Computed values

r2SCAN+rVV10 run on bare Cu(110), reaction ZnEt2 → ZnEt* + Et* (dissociative adsorption), 1.08 nm² cell finished: Bader charge of the reacting Zn atom at the transition state = 0.55 e, Bader charge of the reacting C atom at the transition state = -0.26 e